Simulation summary

DFT-PBEsol gives FePt<sub>2</sub> (I4/mmm) (same cell size and shape as FeNi<sub>2</sub>) a net moment of 0.80 μB per atom.
DFT-r2SCAN gives K<sub>2</sub>Tl<sub>3</sub>FeO<sub>4</sub> (Ibam) a net moment of 0.00 μB per atom.
In the lab, unstrained ZrCo2Sn (L2_1, Fm-3m) shows a saturation moment per atom of 0.378 μB. LDA (VWN) predicts that ZrCo<sub>2</sub>Sn (Fm-3m) (same cell size and shape as TiCo<sub>2</sub>Sn) (remark: doubtful: the smearing may have much effect on the result) has a net moment of 0.28 μB per atom.
DFT-PBE predicts that YBi<sub>2</sub>FeO<sub>6</sub> (R3) (same cell size and shape as LaBi<sub>2</sub>FeO<sub>6</sub>) has a net moment of 0.50 μB per atom.
DFT-PBEsol predicts that PdNi (R-3m) has a net moment of 0.54 μB per atom.
DFT-r2SCAN predicts that CsMn<sub>2</sub>P<sub>2</sub> (I4/mmm) has a net moment of 0.82 μB per atom.
SCAN gives MnFe<sub>2</sub> (C2/m) ((001) biaxial strain, ε = +1.5%) a net moment of 0.00 μB per atom.
PBE0 gives beta-chromium(III) phosphate (Cmcm) ((001) biaxial strain, ε = -3%) (remark: not the ground state) a net moment of 0.50 μB per atom.